When GaAl2AsSb2(100) surface (I-4m2, No. 119) (8.5 Å thick) is calculated with PBEsol+D3(BJ), the ionization potential is 4.81 eV.

When a neutral Cu vacancy in LaCu2Ga3 (P6/mmm) (36-atom cell) is calculated with r2SCAN, the near-Fermi-level density of states (DOS, window half-width ≈ 0.4 eV) is 0.318 states/eV per atom.

When Hf3S2SeTe3 (P31m) is calculated with r²SCAN+D3(BJ), the unit-cell parameter a is 6.614 Å and the lattice constant c is 6.439 Å.

We ran TM on ScPtPdIn(110) surface (F-43m, No. 216) (9.2 Å thick) (remark: doubtful) and found that its near-Fermi-level density of states (DOS, window half-width ≈ 0.2 eV) is 0.489 states/eV per atom.

When a neutral lanthanum interstitial (La(i)) in La2BiTe (I41/amd, No. 141) (calculated in a cell of 32 atoms) is calculated with r2SCAN, the maximum host-atom displacement Δr_max is 0.348 Å.

We ran HSEsol on ordered SiSbTe0.5S2.5 (P1, No. 1) (remark: doubtful: it includes the strain energy of another functional's geometry) and found that its E_mix (ref. SiSbTe3 and SiSbS3, both R-3) is 3.956 meV atom⁻¹.

When La3Cu2Sn2(100) surface (Immm, No. 71) (8.8 Å thick) is calculated with LDA, the near-Fermi-level density of states (DOS, window half-width ≈ 0.2 eV) is 1.056 states/eV per atom and the largest single-site spin moment (m_max) is 0.000 μ_B.

We ran LDA on Mg2Hf2Ti(110) surface (I4/mmm, No. 139) (6.4 Å thick) and found that its calculated VBM–CBM gap is 0.00 eV.

When a (001) film of Pb2O3 (about 9 Å thick, with Ge for the outermost Pb) is calculated with r2SCAN, the ionization potential is 5.68 eV.

When Ba6Zn2HgIn3 (Immm) is calculated with optB88-vdW, the near-Fermi-level density of states (DOS, window half-width ≈ 0.4 eV) is 0.720 states/eV per atom.

When the (010) surface of TiNiAl6 (C2/m) (5.9 Å film) is calculated with LDA, the work function Φ is 4.26 eV.

We ran r2SCAN on Ti2Ga3(110) surface (P4/m, No. 83) (8.8 Å thick) and found that its surface energy σ is 2.13 J m⁻².

When a thin film exposing the (001) face of ScZnIn2 (film thickness ca. 7 Å, {0001} surface in the underlying hexagonal setting) is calculated with WC, the work function Φ is 3.98 eV.

We ran MS2 on Ti3MoWRh (I4/mmm, No. 139) and found that its near-Fermi-level density of states (DOS, window half-width ≈ 0.4 eV) is 1.002 states/eV per atom.

We ran PBEsol on substitutional cadmium on the zinc site (Cd(Zn)) (6-fold site) in NiZn2O4 (Imma, No. 74) (1/8 substitution) and found that its energy of substitution is 1.62 eV.

When a neutral cobalt-on-nickel antisite (Co(Ni)) in Y2CoNiB2N2 (P-4m2, No. 115) (calculated in a cell of 32 atoms) is calculated with HSE06, the near-Fermi-level density of states (DOS, window half-width ≈ 0.4 eV) is 0.228 states/eV per atom.

When substitutional bismuth on the cadmium site (Bi(Cd)) in Ca2CdAsSb (Cmc21, No. 36) (1/6 substitution) is calculated with vdW-DF2, the calculated maximum bandgap in the neighbourhood of the Fermi energy is 0.446 eV and the calculated energy gap between occupied and unoccupied states is 0.000 eV.

We ran r2SCAN on MgAu3Zn4 (C2/m, No. 12) and found that its near-Fermi-level density of states (DOS, window half-width ≈ 0.2 eV) is 0.218 states/eV per atom.

We ran HISS on V3WIr4 (Imm2, No. 44) and found that its calculated VBM–CBM gap is 0.00 eV.

We ran HSE06 on In3P2As (Pmn21, No. 31) and found that its calculated VBM–CBM gap is 0.91 eV.

We ran PBEsol on NbCoAl (Amm2) and found that its near-Fermi-level density of states (DOS, window half-width ≈ 0.4 eV) is 0.951 states/eV per atom.

When substitutional manganese on the tungsten site (Mn(W)) in hP12-WB2 (P63/mmc, No. 194) (1/16 substitution) is calculated with PBEsol+DMFT, the highest long-lived on-site d-electron moment in the paramagnetic (PM) phase is 0.694 μ_B and the largest instantaneous d-shell magnetic moment is 2.120 μ_B.

We ran r2SCAN on ordered CdS0.2Se0.8 (C2/m, No. 12) and found that its formation enthalpy is -0.66 eV atom⁻¹.

We ran r2SCAN on substitutional niobium on the tantalum site (Nb(Ta)) in ZrTaSe2Te2 (P-3m1, No. 164) (dopant: Nb, 25%) and found that its near-Fermi-level density of states (DOS, window half-width ≈ 0.4 eV) is 0.380 states/eV per atom.